Calculated properties

compound  case  method  remark  result
a free-standing (001) film of 2 cation layers cut from tetragonal (P42/nmc) HfO2  indexed on a 3.6 × 3.6 × 5.2 Å cell, in-plane lattice relaxed, with areas as cut, bare, held to its symmetry  one-shot HSE06 on r2SCAN+rVV10 orbitals and geometries  not checked against measurements; keeps its phase only while its symmetry is held; the k-mesh can miss a band edge  VBM depth below the mean vacuum level of the two faces 9.54 eV; depth of the conduction band minimum below the vacuum level, averaged over both faces 2.64 eV; calculated VBM–CBM gap (counting any surface states) 6.91 eV
freestanding ZrO2 membrane with (100) faces and 6 cation layers, derived from the monoclinic P21/c polymorph  at -1.5% biaxial strain, bare  one-shot HSE06 on r2SCAN+rVV10 orbitals and geometries  this method missed its lab check; the k-mesh can miss a band edge  IP (bulk VBM, average of both sides) 8.46 eV
t-Hf0.5Zr0.5O2 (101) slab in vacuum (P42/nmc, 5 cation layers)  indexed on a 3.6 × 3.6 × 5.2 Å cell, Hf and Zr in alternate planes, with 1 HF taken up on each face per 45 Å² cell  one-shot HSE06 on r2SCAN+rVV10 orbitals and geometries  this method missed its lab check; sensitive to the arrangement of H; the k-mesh can miss a band edge  ionisation potential from the bulk valence band maximum at the higher-vacuum-level face 8.59 eV; IP (bulk VBM, lower-vacuum-level side) 8.52 eV